First-principles data

Calculations on a Pb_Si center in 2H-carborundum (with 6.25% lead) with HSE06 hybrid DFT yield a cell parameter a of 3.107 angstrom, a unit-cell parameter c of 5.102 angstrom, an average of the 4 shortest interatomic distances from the doping site of 2.159 angstrom and a ΔV/V (per-atom volumes) of 3.667 %.
Calculations on CrW2 (space group #139) with r2SCAN meta-GGA yield a D(E) averaged from about 0.2 eV below to about 0.2 eV above EF of 0.492 states/eV per atom and a ⟨vF⟩ of 6.207 10⁵ m/s.
Calculations on an Al2AgSrSi(100) slab (space group #44) (4.2 Å thick) with PET-OMat-S (machine-learned potential) yield a surface formation energy of 0.8 J m-2.
Calculations on an Al6Cu2CoRh(11-20) slab (space group #156) (6.1 Å thick) with r2SCAN meta-GGA yield a D(E) averaged from about 0.2 eV below to about 0.2 eV above EF of 0.554 states/eV per atom.